Simulation summary

Task: estimate the r²SCAN result for LiMn₃S₆ (space group C2/m).
Answer: Fermi-level DOS projected onto Mn 3d orbitals (per eV per Mn atom) 0.042 and Fermi-level DOS projected onto S 3p orbitals (per eV per S atom) 0.036

Q: What does r²SCAN give for V₂RhC (space group R3̄m)?
A: The Fermi-level DOS projected onto V 3d orbitals (per eV per V atom) is 1.03, the Fermi-level DOS projected onto Rh 4d orbitals (per eV per Rh atom) is 0.95 and the Fermi-level DOS projected onto C 2p orbitals (per eV per C atom) is 0.054.

Task: estimate the r2SCAN+rVV10 result for La₆Sn₂AsTe₃ (space group C2/m).
Answer: Fermi-level DOS projected onto La 5d orbitals (per eV per La atom) 0.34, Fermi-level DOS projected onto La 4f orbitals (per eV per La atom) 0.048, Fermi-level DOS projected onto Sn 5s orbitals (per eV per Sn atom) 0.001, Fermi-level DOS projected onto Sn 5p orbitals (per eV per Sn atom) 0.14, Fermi-level DOS projected onto As 4s orbitals (per eV per As atom) 0.001 and Fermi-level DOS projected onto As 4p orbitals (per eV per As atom) 0.038

Q: What does r²SCAN give for La₄Ag₃Ga (space group P4/mmm)?
A: The Fermi-level DOS projected onto La 5d orbitals (per eV per La atom) is 0.96, the Fermi-level DOS projected onto La 4f orbitals (per eV per La atom) is 0.099, the Fermi-level DOS projected onto Ag 4d orbitals (per eV per Ag atom) is 0.059, the Fermi-level DOS projected onto Ga 4s orbitals (per eV per Ga atom) is 0.029 and the Fermi-level DOS projected onto Ga 4p orbitals (per eV per Ga atom) is 0.31.

Task: estimate the r²SCAN result for Sr3Ga2 (space group C2/c).
Answer: Fermi-level DOS projected onto Sr 4d orbitals (per eV per Sr atom) 0.51, Fermi-level DOS projected onto Ga 4s orbitals (per eV per Ga atom) 0.020 and Fermi-level DOS projected onto Ga 4p orbitals (per eV per Ga atom) 0.70

Q: What does r²SCAN give for SrNi₂Al₃ (space group Cmcm)?
A: The Fermi-level DOS projected onto Sr 4d orbitals (per eV per Sr atom) is 0.51, the Fermi-level DOS projected onto Ni 3d orbitals (per eV per Ni atom) is 0.44 and the Fermi-level DOS projected onto Al 3p orbitals (per eV per Al atom) is 0.33.

Task: estimate the r²SCAN result for MnIr2Pt (space group P4/mmm).
Answer: Fermi-level DOS projected onto Mn 3d orbitals (per eV per Mn atom) 0.36, Fermi-level DOS projected onto Ir 5d orbitals (per eV per Ir atom) 0.83 and Fermi-level DOS projected onto Pt 5d orbitals (per eV per Pt atom) 0.38

Q: What does r²SCAN give for Y4RhAl12 (space group Im-3m)?
A: The Fermi-level DOS projected onto Y 4d orbitals (per eV per Y atom) is 0.39, the Fermi-level DOS projected onto Rh 4d orbitals (per eV per Rh atom) is 0.17 and the Fermi-level DOS projected onto Al 3p orbitals (per eV per Al atom) is 0.17.

Task: estimate the r²SCAN result for CuRh₅Se₈ (space group F4̄3m).
Answer: Fermi-level DOS projected onto Cu 3d orbitals (per eV per Cu atom) 0.14, Fermi-level DOS projected onto Rh 4d orbitals (per eV per Rh atom) 0.60 and Fermi-level DOS projected onto Se 4p orbitals (per eV per Se atom) 0.36

Task: estimate the r²SCAN result for Sc6ZnSb2 (space group P-62m).
Answer: Fermi-level DOS projected onto Sc 3d orbitals (per eV per Sc atom) 0.68, Fermi-level DOS projected onto Zn 3d orbitals (per eV per Zn atom) 0.019, Fermi-level DOS projected onto Sb 5s orbitals (per eV per Sb atom) 0.003 and Fermi-level DOS projected onto Sb 5p orbitals (per eV per Sb atom) 0.068

Q: What does r²SCAN give for CaZr2S4 (space group Cmcm)?
A: The Fermi-level DOS projected onto Ca 3d orbitals (per eV per Ca atom) is 0.041, the Fermi-level DOS projected onto Zr 4d orbitals (per eV per Zr atom) is 0.98 and the Fermi-level DOS projected onto S 3p orbitals (per eV per S atom) is 0.085.

Q: What does r²SCAN give for BaCaMgIn (space group F4̄3m)?
A: The Fermi-level DOS projected onto Ba 5d orbitals (per eV per Ba atom) is 0.72, the Fermi-level DOS projected onto Ca 3d orbitals (per eV per Ca atom) is 0.55, the Fermi-level DOS projected onto In 5s orbitals (per eV per In atom) is 0.029 and the Fermi-level DOS projected onto In 5p orbitals (per eV per In atom) is 1.09.